Computed values

| compound | symmetry | functional | volume [Å³ per atom] |
|---|---|---|---|
| ordered Ge$_{0.75}$Si$_{0.25}$ | No. 51 | DFT (r2SCAN) | 22.1 |